Mo2CoNi (space group I4/mmm), neutral Mo-on-Co antisite, 32-atom cell
functional: PBEsol
density of states within about 0.4 eV of the Fermi level: 0.871 states/eV per atom
spin polarisation near the Fermi level: 3.81 %
largest spin moment on one atom: 0.832 μB